Computed values

At the r2SCAN meta-GGA level, Cl substituting for Ir at the Σ3 (112)[1-10] symmetric tilt grain boundary in CsCl-type IrAl (substituting for Ir 0.7 Å from the boundary plane, one solute atom per 0.88 nm²) (remark: not checked against measurements) shows an E_seg relative to a substitutional site in bulk IrAl (negative if bound) of -1.30 eV.